Calculated properties

At the DFT (r2SCAN) level, cubic PtCdBi (space group F-43m) shows a density of 12.16 g/cm³, an energy above competing phases of 11 meV/atom, a cohesive energy of 3.32 eV/atom and a states at Fermi level of 0.33 per eV per atom.
In the lab, GeO2 (P42/mnm) shows a density of 6.239 g/cm³ (α, tetragonal, 293 K) and a cohesive energy of 4.9919 eV per atom (tetragonal, 0 K). According to DFT (r2SCAN), rutile germanium oxide has a density of 6.22 g/cm³ and a cohesive energy of 5.00 eV/atom.
At the DFT (r2SCAN) level, YZn12 (space group I4/mmm) shows a density of 7.40 g/cm³, an energy above competing phases of 0 meV/atom, a cohesive energy of 1.89 eV/atom and a states at Fermi level of 0.18 per eV per atom.
At the DFT (PBE) level, LiMgPt2 (space group P63/mmc) shows a density of 11.46 g/cm³, an energy above competing phases of 183 meV/atom, a cohesive energy of 4.10 eV/atom and a states at Fermi level of 0.46 per eV per atom.
At the DFT (r2SCAN) level, RaAu2 (space group P6/mmm) shows a density of 11.42 g/cm³, a cohesive energy of 3.52 eV/atom and a states at Fermi level of 0.274 per eV per atom.
According to r²SCAN+rVV10, tetragonal SrSnF4 (space group P4/nmm) has a density of 5.10 g/cm³ and a cohesive energy of 4.85 eV/atom.
According to DFT (r2SCAN), hexagonal TiRuP (space group P-62m) has a density of 7.29 g/cm³, an energy above competing phases of 12 meV/atom, a cohesive energy of 5.89 eV/atom and a states at Fermi level of 0.90 per eV per atom.
At the r²SCAN+rVV10 level, monoclinic sodium trifluoroberyllate (NaBeF3) (space group Cc) shows a density of 2.24 g/cm³, an energy above competing phases of 52 meV/atom and a cohesive energy of 4.84 eV/atom.
According to r²SCAN+rVV10, tetragonal La3ScSb3 (space group I4/mmm) has a density of 6.04 g/cm³, an energy above competing phases of 19 meV/atom, a cohesive energy of 4.91 eV/atom and a states at Fermi level of 0.44 per eV per atom.
According to DFT (r2SCAN), tetragonal Re4RuAl2 (space group I4/mmm) has a density of 15.05 g/cm³, an energy above competing phases of 72 meV/atom, a cohesive energy of 6.51 eV/atom and a states at Fermi level of 0.57 per eV per atom.
At the DFT (r2SCAN) level, hexagonal Lu3Si3C2H (space group P-62m) shows a density of 8.45 g/cm³, a cohesive energy of 5.20 eV/atom and a states at Fermi level of 0.177 per eV per atom.
According to DFT (r2SCAN), tetragonal LiAlW2O8 (space group P-4m2) has a density of 5.82 g/cm³, an energy above competing phases of 125 meV/atom and a cohesive energy of 6.10 eV/atom.
At the DFT (r2SCAN) level, rhombohedral zinc orthoperiodate (Zn5I2O12) (space group R-3) shows a density of 6.32 g/cm³ and a cohesive energy of 3.29 eV/atom.
Experimentally, Na2CaSiO4 (isometric, P213) has a density of 2.79 g/cm³. According to DFT (r2SCAN), tetragonal sodium calcium orthosilicate (Na2CaSiO4) (space group I-4) has a density of 2.61 g/cm³, an energy above competing phases of 66 meV/atom and a cohesive energy of 5.20 eV/atom.
At the r²SCAN+rVV10 level, rhombohedral BiScB2S6 (space group R-3) shows a density of 3.74 g/cm³, an energy above competing phases of 68 meV/atom and a cohesive energy of 4.62 eV/atom.
Experiment gives PdPS (Pbcn) a density of 5.13 g/cm³ (single crystal, directly measured). According to r²SCAN+rVV10, monoclinic palladium phosphide sulfide (PdPS) (space group P2/c) has a density of 5.01 g/cm³, an energy above competing phases of 15 meV/atom and a cohesive energy of 4.18 eV/atom.